Within GGA-PBEsol, randomly placed Al vacancies in Al3Zr in I4/mmm (D023 structure, 12.0 per 100 lattice sites, or 16% of the Al sites) (remark: a cell changed shape, which a film might not allow; not fully relaxed) is found to have a typical nearest-neighbor distance d(Zr–Zr) of 3.90 angstrom, a typical shortest Zr–Al distance for each Zr atom of 2.79 angstrom and a typical nearest-neighbor distance d(Al–Al) of 2.78 angstrom.